monoclinic Ca3 Ge4 Pt2 in C2/m | r2SCAN | stiffness coefficient c46 -7.1 GPa
monoclinic Ga6 In1 Sn2 in C2/m | r2SCAN | N(EF) including spin-orbit coupling 0.36 per eV per atom